DFT results

crystal  symmetry  case  method  remark  result
pair of neutral F and Hg atoms in vacuum  -  energies in the center-of-mass system, collision at zero impact parameter, lowest state found  scalar-relativistic CCSD(T)  not checked against measurements  distance of closest approach at 1 eV 1.647 angstrom; distance of closest approach at 3 eV 1.557 angstrom; distance of closest approach at 10 eV 1.397 angstrom; distance of closest approach at 30 eV 1.205 angstrom; distance of closest approach at 100 eV 0.959 angstrom; distance of closest approach at 300 eV 0.733 angstrom
CH₃CH₂CH₂CH₃ on Co(0001)  -  -  r2SCAN+rVV10//rev-vdW-DF2  the same calculation in rev-vdW-DF2 missed its lab check  binding energy to the surface (negative if bound) -0.55 eV; formation energy w.r.t. CH₄(g) + H₂(g) 1.67 eV
InGaZnO₄ in a low-density amorphous state at 4.75 g/cm³  -  Ga atom (neighbours O at 1.82, 1.84, 1.88 and 1.89 Å; nearest metal In at 2.79 Å; 4.7 Å from the defect) at an O vacancy (charge +1; the missing O was bonded to 3 In and 1 Ga; nearest metals In at 2.0 Å, In at 2.3 Å, In at 2.5 Å, Ga at 2.7 Å and Zn at 3.5 Å)  r2SCAN  not checked against measurements; a learned potential made the glass; this method's Ga and In couplings were 30 to 70% too small in two measured radicals; the isotropic part lacks core polarization; this form is never the stable one in HSE06  isotropic average Tr(A)/3 of the ⁶⁹Ga hyperfine tensor 76.4 MHz; principal value of A(⁶⁹Ga) with the smallest magnitude 73.0 MHz; principal value of A(⁶⁹Ga) with the second-largest magnitude 73.8 MHz; largest-magnitude principal value of the ⁶⁹Ga hyperfine tensor 82.2 MHz
one Ag atom on free-standing graphene with a divacancy whose 4 rim atoms are replaced by N  -  where it lands  r2SCAN+rVV10  -  net Bader charge of Ag 0.66 e; minimum Ag–N distance 2.29 angstrom
methylated amorphous SiO₂ with 2.8 Si-CH₃/nm² and 1.4 OH/nm² (model of SiOCH)  -  H2 adsorbed on a full inhibitor layer of pivalic acid (bound by tBuCOOH + OH* → C5H9O2* + H2O; 0.7 per nm²), in-plane cell area 1.45 nm²  ωB97M-V//r2SCAN+rVV10  r2SCAN+rVV10 missed its lab check on layers' densities and losses; one patch of a glass that a learned potential made; the slab may have a lower form  molecular E_ads, negative for exothermic adsorption -0.10 eV
gas-phase reaction Os(PF3)4 → Os(PF3)3 + PF3  -  -  CCSD(T)//PBE0-D3(BJ)  a ground state's spin is unsure  bond-breaking enthalpy at 298 K 213.6 kJ mol⁻¹
diamond cubic Si  Fd-3m  N on Si's site, neutral, 1 unpaired electron, N relaxed off the site, 1e20 defects/cm³  PBEsol (partly with r2SCAN force constants) + T-matrix and Boltzmann transport  the same calculation in r2SCAN missed its lab check; leaves out scattering by the defect's spin or reorientation; from a small supercell, whose images affect the defect strongly; sensitive to a small gap between the defect's levels  average inverse phonon lifetime due to defects at 1 THz 0.25 ns⁻¹; average inverse phonon lifetime due to defects at 1.5 THz 1.5 ns⁻¹; average inverse phonon lifetime due to defects at 2 THz 6.1 ns⁻¹; average inverse phonon lifetime due to defects at 3 THz 86 ns⁻¹; average inverse phonon lifetime due to defects at 4 THz 100 ns⁻¹; average inverse phonon lifetime due to defects at 6 THz 120 ns⁻¹
the gas-phase dissociative ionization e⁻ + C2H5I → C2H5 + I⁺ + 2 e⁻  -  parent molecule: iodoethane  B2GP-PLYP-D3(BJ)//ωB97X-D3(BJ)  this method's mean absolute error is over its lab check's limit  thermochemical threshold E_th(0 K) 12.55 eV